Calculated properties

According to r²SCAN, Ti4Co3(0001) (P6_3/m, no. 176) (4.2-Å-thick slab) has a surface energy γ of 2.1 J/m2. At the WC level, the (110) surface of LaAgInGa (F-43m) (12.6 Å film) (remark: doubtful: it includes the strain energy of another functional's geometry) shows a surface energy γ of 0.9 J/m2. According to HSE, ordered Cd0.25Zn0.75S(11-20) (R3m, no. 160) (5.8-Å-thick slab) has a surface energy γ of 0.4 J/m2. According to HSE, La5Cu4Zn(101) (P4/mmm, no. 123) (10.6-Å-thick slab) (remark: doubtful: it includes the strain energy of another functional's geometry) has a surface energy γ of 1.0 J/m2. According to GGA-PBEsol, the (010) surface of SrAuGa2Sn (Imm2) (9.3 Å film) has a surface energy γ of 0.7 J/m2. At the HSE level, V8W(101) (I4/mmm, no. 139) (5.7-Å-thick slab) (remark: doubtful: it includes the strain energy of another functional's geometry) shows a surface energy γ of 2.9 J/m2. At the SevenNet-0 (machine-learned potential) level, the (010) surface of CoPt3Ni3 (Imm2) (3.6 Å film) shows a surface energy γ of 1.8 J/m2. At the HSE level, Ta3MoGa2C2(11-20) (P3m1, no. 156) (7.7-Å-thick slab) (remark: doubtful: it includes the strain energy of another functional's geometry) shows a surface energy γ of 2.8 J/m2. According to r²SCAN, Ag3Zn4Al4(100) (P-1, no. 2) (9.4-Å-thick slab) has a surface energy γ of 1.0 J/m2. According to r²SCAN, GaO(010) (Immm, no. 71) (7.9-Å-thick slab) has a surface energy γ of 0.6 J/m2. At the PET-OMat-S (machine-learned potential) level, La2Fe2P2N(110) (C2/m, no. 12) (3.5-Å-thick slab) shows a surface energy γ of 1.1 J/m2. According to SOGGA, the (100) surface of MnB (Cmcm) (8.7 Å film) (remark: doubtful: it includes the strain energy of another functional's geometry) has a surface energy γ of 4.2 J/m2. According to HISS, RbAu2PSe4(010) (I222, no. 23) (16.0-Å-thick slab) (remark: doubtful: it includes the strain energy of another functional's geometry) has a surface energy γ of 0.1 J/m2. According to r²SCAN, ordered In0.5Al0.5Sb(11-20) (R3m, no. 160) (6.7-Å-thick slab) has a surface energy γ of 0.6 J/m2. At the HISS level, MgAg2GeSe4(100) (I-4, no. 82) (11.9-Å-thick slab) (remark: doubtful: it includes the strain energy of another functional's geometry) shows a surface energy γ of 0.6 J/m2. At the HSE level, orthorhombic perovskite YGaO3(100) (5.5-Å-thick slab) shows a surface energy γ of 1.3 J/m2.